r2SCAN with semicore states run on a-InGaZnO₄ obtained at a quenching rate of 270 K ps⁻¹, O atom (bonded to 3 In at 2.07 to 2.10 Å), defect-free, quenched sample 5 (remark: such values missed their lab check; a learned potential made the glass) finished: ¹⁷O C_Q = 4.82 MHz